## a single Cu adatom at a B step (with a triangular microfacet), with Ni in every second site of its edge, of Cu(111)
r2SCAN+rVV10 results
remark: the added element's arrangement is assumed
minimum Cu distance at the step's foot: 2.35 Å
net Bader charge at the bottom of the step: 0.00 e
magnitude of the Hirshfeld-partitioned spin moment at the step foot: 0.00 μ_B